DFT results

Compound; Symmetry; System; Functional; Remark; Result
Zn2Au; Fm-3m; -; rSCAN; -; density of states within about 0.4 eV of the Fermi energy 0.345 states/eV per atom
TlRbLi2TeSe; P4mm; 1 + 1 superlattice; MACE-MPA-0 (machine-learned potential); -; "elastic stiffness coefficient c44 1.17 GPa; frequency of the highest optical mode at Γ in the computed cell 318.5 cm⁻¹; Poisson's ratio ν_H in the Hill approximation 0.340"
Te2Se; -; ultrathin sheet, bilayer, 180° twist, Te on top of Se; HSE12s; doubtful; E_vac − E_CBM 5.3 eV
AuLaO2; P63/mmc; -; MACE-MPA-0 (machine-learned potential); -; V/N 20 Å^3/atom
L12 Zn3Ti; Pm-3m; -; RPA@r2SCAN; -; E_f -0.2 eV atom⁻¹
K2BrCl; P4/mmm; 1:1 superlattice; DFT-r2SCAN; -; V/N 34 Å^3/atom
Ba2PtCu; R3m; -; DFT-r2SCAN; -; V/N 37 Å^3/atom
Ga2AuPdZr2; P-6m2; 1:1 superlattice; vdW-DF-cx; -; "density of states within about 0.4 eV of the Fermi energy 0.604 states/eV per atom; frequency of the highest optical mode at Γ in the computed cell 246.2 cm⁻¹"